DFT results

When O8Ru3Sr2 (1 1 0) (space group C2/m, #12) (O termination above O and Sr, from the bulk band edges) is calculated with hybrid DFT (HSE06), the electron affinity is 2.84 eV.
We ran DFT (r2SCAN) on a (0 0 1) slab of strontianite (CO3Sr) (space group Pnma, #62) (SrO termination above 2 O, from the bulk band edges) and found that its electron affinity is -0.21 eV.
When C14H18Cu2N2O14 (1 -1 0) (space group P-1, #2) (O (out of CO) termination above H (out of 3 H), a half layer of H, a half layer of O, a half layer of C, a half layer of O, a half layer of H, 2 H (out of 3 H), CO, C (out of CO) and C2H2, from the bulk band edges) is calculated with hybrid DFT (HSE06), the electron affinity is 4.31 eV.
When HgTe2Zn (1 0 0) (space group P-4m2, #115) (a half layer of ZnTe termination above HgTe, from the bulk band edges) is calculated with r2SCAN+rVV10, the electron affinity is 4.76 eV.
We ran DFT (r2SCAN) on the (10-10) surface of BaGe4O9 (space group P321) (ending in O over O and BaGe2O, from the bulk band edges) and found that its electron affinity is 4.29 eV.
When the (110) surface of Rb2Co3S4 (space group Ibam) (ending in Rb over 2 S, from the bulk band edges) is calculated with hybrid DFT (HSE06), the electron affinity is 2.38 eV.
When Ge5Si11 (0 0 1) (space group Cm, #8) (a half layer of Ge termination above Ge and Ge, from the bulk band edges) is calculated with hybrid DFT (HSE06), the electron affinity is 3.67 eV.
When LiO9P3Sr (0 1 1) (space group P-1, #2) (Li termination above a half layer of O, SrO and O, from the bulk band edges) is calculated with hybrid DFT (HSE06), the electron affinity is -0.05 eV.
When Cu2SSe2Si (1 1 0) (space group Cmc2_1, #36) (SiSeS termination above Cu, from the bulk band edges) is calculated with hybrid DFT (HSE06), the electron affinity is 3.85 eV.
We ran DFT (r2SCAN) on AlNbO6Ti (1 0 0) (space group P4_2nm, #102) (3 O termination above AlTiNb, from the bulk band edges) and found that its electron affinity is 5.51 eV.
When half-Heusler PtSnTi (1 1 1) (space group F-43m, #216) (Ti termination above Pt, from the bulk band edges) is calculated with hybrid DFT (HSE06), the electron affinity is 2.92 eV.
When B2O8Si2Sr (1 0 0) (space group Pnma, #62) (O (out of 3 O) termination above 2 B, 2 O (out of 3 O), 2 O, Sr, 2 O, 2 Si, O, O, 2 Si, 2 O, Sr, 2 O and 3 O, from the bulk band edges) is calculated with hybrid DFT (HSE06), the electron affinity is 0.46 eV.
When C16H20CoN14S2 (1 1 1) (space group P-1, #2) (S (out of HNS) termination above CH, HN (out of HNS) and CH2, from the bulk band edges) is calculated with hybrid DFT (HSE06), the electron affinity is 2.70 eV.
We ran hybrid DFT (HSE06) on AsK3S4 (0 1 0) (space group Pnma, #62) (K termination above S, from the bulk band edges) and found that its electron affinity is 1.35 eV.
When O7P2Sn (0 0 1) (space group P-1, #2) (O termination above PO, from the bulk band edges) is calculated with hybrid DFT (HSE06), the electron affinity is 3.28 eV.
When 8H-SZn (10-10) (space group P6_3mc, #186) (a half layer of Zn2S2 termination above Zn3S3, from the bulk band edges) is calculated with DFT (r2SCAN), the electron affinity is 3.85 eV. Experimentally, SZn (cubic, F-43m) has an electron affinity of 3.9 eV (298 K).
We ran hybrid DFT (HSE06) on AsBaMgPSr (1 0 0) (space group Cmc2_1, #36) (AsBaMgPSr termination above AsBaMgPSr, from the bulk band edges) and found that its electron affinity is 2.39 eV.
When C12H6KN4O2S (0 1 0) (space group P2_1/m, #11) (O termination above KC12N4H6S, from the bulk band edges) is calculated with hybrid DFT (HSE06), the electron affinity is 4.19 eV.
We ran hybrid DFT (HSE06) on Fe2O12Se3 (0 1 0) (space group P2_1/c, #14) (O (out of Se2O3) termination above 2 O, O, a half layer of Se, O, Se2O2 (out of Se2O3), O, 2 O, 2 Fe, O, 2 O, O, 2 Fe, 2 O, O, Se2O3, O, 2 O, O and 2 Se, from the bulk band edges) and found that its electron affinity is 7.20 eV.
When Ba3BiN (10-10) (space group P6_3/mmc, #194) (Bi termination above Ba, from the bulk band edges) is calculated with r2SCAN+rVV10, the electron affinity is 2.25 eV.
When Li2Ag4P6O18·2H2O (1 0 0) (space group P-1, #2) (AgO2 termination above H, from the bulk band edges) is calculated with DFT (r2SCAN), the electron affinity is 3.10 eV.
When the (010) surface of Ba3GeO (space group Pnma) (ending in half a plane of Ba over O, from the bulk band edges) is calculated with r2SCAN+rVV10, the electron affinity is 1.46 eV.
When H6Li3Rh (1 0 0) (space group Pnma, #62) (Li termination above LiH2, from the bulk band edges) is calculated with hybrid DFT (HSE06), the electron affinity is 2.58 eV.
When B6Ba2O13Zn2 (0 0 1) (space group P-1, #2) (Zn termination above 2 O, from the bulk band edges) is calculated with DFT (r2SCAN), the electron affinity is 1.58 eV.